{"formula": "electron-impact dissociative attachment of SiHFBr₂ gas forming SiHBr₂ and F⁻", "xc": "CCSD(T)//ωB97X-D3(BJ)", "remark": "not checked against measurements", "thermochemical threshold energy at 0 K [eV]": 3.20}
{"formula": "gas-phase dissociative electron attachment e⁻ + BiMe3 → BiMe2⁻ + CH3", "xc": "CCSD(T)//ωB97X-D3(BJ)", "remark": "not checked against measurements", "thermochemical threshold energy at 0 K [eV]": 1.21}
{"formula": "gas-phase electron-impact dissociative ionization e + WO₂(NH₂)₂ → WO(NH₂)₂⁺ + O + 2e", "xc": "CCSD(T)//ωB97X-D3(BJ)", "remark": "not checked against measurements", "thermochemical threshold energy at 0 K [eV]": 14.27}
{"formula": "the gas-phase ion-pair formation e⁻ + CHF2CHF → C2HF3⁺ + H⁻ + e⁻", "case": "parent molecule: 1,2,2-trifluoroethyl radical", "xc": "r²SCAN-D4//ωB97X-D3(BJ)", "remark": "not checked against measurements", "thermochemical threshold energy at 0 K [eV]": 10.93}
{"formula": "fragmentation of the vapor-phase tetrahydrofuran adduct GaH₃·THF on electron capture into a neutral hydrogen atom and [GaH₂·THF]⁻ (a cluster of weakly bound fragments)", "case": "thf: tetrahydrofuran", "xc": "ωB97M-V//ωB97X-D3(BJ)", "remark": "not checked against measurements", "thermochemical threshold energy at 0 K [eV]": 2.61}
{"formula": "gas-phase dissociative electron attachment e⁻ + Pd(allyl)F → Pd(allyl)⁻ (rearranged) + F", "xc": "B2GP-PLYP-D3(BJ)//ωB97X-D3(BJ)", "remark": "not checked against measurements", "thermochemical threshold energy at 0 K [eV]": 3.46}
{"formula": "dissociative electron capture by gaseous ZrO(OH)₂ to give Zr(OH)₂⁻ and atomic oxygen", "xc": "B2GP-PLYP-D3(BJ)//ωB97X-D3(BJ)", "remark": "not checked against measurements", "thermochemical threshold energy at 0 K [eV]": 7.01}
{"formula": "the gas-phase dissociative electron attachment e⁻ + CrOBr → CrBr + O⁻", "xc": "r²SCAN-D4//ωB97X-D3(BJ)", "remark": "not checked against measurements", "thermochemical threshold energy at 0 K [eV]": 3.70}
{"formula": "gas-phase dissociative electron attachment e⁻ + GeF4(SMe2) → GeF3(SMe2) + F⁻", "xc": "ωB97M-V//ωB97X-D3(BJ)", "remark": "not checked against measurements", "thermochemical threshold energy at 0 K [eV]": 1.67}
{"formula": "the gas-phase dissociative ionization e⁻ + HfF4(SMe2) → HfF4 + Me2S⁺ + 2 e⁻", "xc": "B2GP-PLYP-D3(BJ)//ωB97X-D3(BJ)", "remark": "not checked against measurements", "thermochemical threshold energy at 0 K [eV]": 9.37}
{"formula": "gas-phase dissociative ionization e⁻ + Hthd → (CH3)3CC(O)CHC(OH)C(CH2)(CH3)2⁺ (rearranged) + H + 2 e⁻", "case": "parent molecule: 2,2,6,6-tetramethyl-3,5-heptanedione (enol)", "xc": "r²SCAN-D4//ωB97X-D3(BJ)", "thermochemical threshold energy at 0 K [eV]": 9.47}
{"formula": "the gas-phase dissociative ionization e⁻ + GaMe2(NH2) → GaMe2 + NH2⁺ + 2 e⁻", "xc": "PBE0-D3(BJ)//ωB97X-D3(BJ)", "remark": "not checked against measurements", "thermochemical threshold energy at 0 K [eV]": 14.94}
{"formula": "gas-phase dissociative ionization e⁻ + SiMe3(OAc) → SiMe2(OAc) + CH3⁺ + 2 e⁻", "xc": "ωB97M-V//ωB97X-D3(BJ)", "remark": "not checked against measurements", "thermochemical threshold energy at 0 K [eV]": 13.70}
{"formula": "formation of the SbF⁺/Br⁻ ion pair in electron collisions with free SbFBr molecules", "xc": "B2GP-PLYP-D3(BJ)//ωB97X-D3(BJ)", "remark": "not checked against measurements", "thermochemical threshold energy at 0 K [eV]": 8.11}
{"formula": "gas-phase dissociative ionization e⁻ + AlMe(OtBu) → AlMe⁺ + OtBu + 2 e⁻", "xc": "ωB97M-V//ωB97X-D3(BJ)", "remark": "not checked against measurements", "thermochemical threshold energy at 0 K [eV]": 11.02}
{"formula": "gas-phase ion-pair formation e⁻ + CuF(vtms) → CuF⁻ + SiMe3(vinyl)⁺ + e⁻", "case": "vtms: vinyltrimethylsilane", "xc": "B2GP-PLYP-D3(BJ)//ωB97X-D3(BJ)", "remark": "not checked against measurements", "thermochemical threshold energy at 0 K [eV]": 10.04}